r2SCAN gives Hf3CdHg2Ga6 (C2/m) a mean nearest-neighbour (NN) distance of mercury for a coordination number of 12 of 2.948 Å and a mean nearest-neighbour (NN) distance of cadmium for a coordination number of 12 of 2.940 Å. r2SCAN gives ZrPt₄Hg₂Au₂ (Imm2) a mean nearest-neighbour (NN) distance of mercury for a coordination number of 12 of 2.922 Å. r2SCAN predicts that Pd4Ag2Hg (Immm) has a mean nearest-neighbour (NN) distance of mercury for a coordination number of 12 of 2.871 Å.